Simulation summary

Al4 N1 Sb3 (P-43m) by r2SCAN meta-GGA -> lowest formation energy of an AB + BA antisite defect pair 1.55 eV
Ag16 Re1 S16 Sn7 Te8 (Fmm2) by HSE06 hybrid DFT -> theoretical energy band gap 0.85 eV
ZrTi4N6 (Cmcm), (001) surface by DFT (PBEsol) -> surface energy 1.84 J/m²
Ag7 Cr8 Cu1 S32 Zr8 (Fmm2) by r2SCAN meta-GGA -> crystal density 4.35 g/cm³, formation energy ΔEcp relative to the most competing phases 7 meV atom⁻¹, cohesive energy (E_coh) 4.62 eV atom⁻¹
calcium metagermanate wollastonite(10-1) by r2SCAN meta-GGA -> surface energy 0.76 J/m²
Ca2LaIr intermetallic (Pnma) by r2SCAN meta-GGA -> formation energy per atom -0.42 eV atom⁻¹
calcium gallium nitride (Ca3Ga2N4) (C2/c), (101) surface plane by r2SCAN meta-GGA -> E_vac − E_VBM 3.31 eV
geikielite (magnesium metatitanate) (R-3) by r2SCAN+rVV10 -> formation energy per atom -3.31 eV atom⁻¹; vs experiment: formation enthalpy = -375.8 kcal/mol (geikielite)